Computed values

## LaTaSi3 (#194)
DFT-r2SCAN results
formation enthalpy: -0.6 eV/atom

## HfTi7Al2N6 (#156)
MACE-MPA-0 (machine-learned potential) results
formation enthalpy: -1.5 eV/atom

## Hf3Ge2 (P4/mbm)
r2SCAN+SOC results
remark: doubtful: it includes the strain energy of another functional's geometry
formation enthalpy: -0.8 eV/atom

## InGaTe5 (#36)
rev-vdW-DF2 results
formation enthalpy: -0.2 eV/atom

## TaIrCuNi3 (#160)
SevenNet-l3i5 (machine-learned potential) results
formation enthalpy: -0.3 eV/atom

## TiTcCoSn (#216)
MACE-MPA-0 (machine-learned potential) results
formation enthalpy: -0.3 eV/atom

## WCo3Al2 (P4/mmm)
optPBE-vdW results
remark: doubtful: it includes the strain energy of another functional's geometry
formation enthalpy: -0.4 eV/atom

## Zr6GaBi2 (#189)
DFT-HSE06 results
remark: doubtful: it includes the strain energy of another functional's geometry
formation enthalpy: -0.6 eV/atom

## Ba4Au3 (#2)
PET-MAD-S 1.6 (machine-learned potential) results
formation enthalpy: -0.7 eV/atom

## BaMg2AuAg (I4mm)
r2SCAN+SOC results
formation enthalpy: -0.4 eV/atom

## Co2Cu2In2BiSb (#6)
DFT-HSE06 results
formation enthalpy: 0.2 eV/atom

## Gd3Ni3AlGa2 (Amm2)
DFT-PBEsol results
formation enthalpy: -0.6 eV/atom

## ordered Sn1.25Ge0.75Te (#8)
SCAN+rVV10 results
formation enthalpy: 0.0 eV/atom

## V5Al (#65)
DFT-PBEsol results
formation enthalpy: -0.1 eV/atom

## Ba2PbCaSe3S (#1)
PET-MAD-S 1.6 (machine-learned potential) results
formation enthalpy: -1.9 eV/atom

## MoGaO4 (#109)
DFT-r2SCAN results
formation enthalpy: -2.0 eV/atom

## Ba3IrC3N3 (#176)
PET-MAD-S 1.6 (machine-learned potential) results
formation enthalpy: -0.8 eV/atom

## Co4Ni (#87)
PET-OMat-S (machine-learned potential) results
formation enthalpy: 0.0 eV/atom

## CoTeS (#156)
DFT (LDA) results
remark: doubtful: it includes the strain energy of another functional's geometry
formation enthalpy: -0.4 eV/atom

## DyBiV2O8 (#119)
DFT-r2SCAN results
formation enthalpy: -2.7 eV/atom

## BaPt3 (#166)
PET-OMat-S (machine-learned potential) results
formation enthalpy: -0.6 eV/atom

## Mn5FePt2Ni8 (#2)
MACE-MPA-0 (machine-learned potential) results
formation enthalpy: -0.1 eV/atom

## Cd3Se2Te (#43)
PET-OMat-S (machine-learned potential) results
formation enthalpy: -0.6 eV/atom

## ScRhCoSi2 (I-4m2)
DFT-r2SCAN results
formation enthalpy: -0.9 eV/atom

## Y3PdAg2 (#123)
optB86b-vdW results
remark: doubtful: it includes the strain energy of another functional's geometry
formation enthalpy: -0.5 eV/atom

## Sr6LiMgPd6 (#12)
vdW-DF2 results
remark: doubtful: it includes the strain energy of another functional's geometry
formation enthalpy: -0.8 eV/atom

## SrScAgSSe2 (#63)
DFT-r2SCAN results
formation enthalpy: -1.7 eV/atom

## K2Ag2GeS4 (#70)
DFT-r2SCAN results
formation enthalpy: -0.8 eV/atom

## Sc4Ga2O (#139)
DFT (LDA) results
remark: doubtful: it includes the strain energy of another functional's geometry
formation enthalpy: -1.4 eV/atom

## Zr5In3 (#65)
mBEEF results
remark: doubtful: it includes the strain energy of another functional's geometry
formation enthalpy: -0.4 eV/atom

## ordered MgSe0.5S2.5 (#15)
DFT-HSE06 results
remark: doubtful: it includes the strain energy of another functional's geometry
formation enthalpy: -0.4 eV/atom

## LaZrNbN3 (P21/m)
WC results
remark: doubtful: it includes the strain energy of another functional's geometry
formation enthalpy: -1.8 eV/atom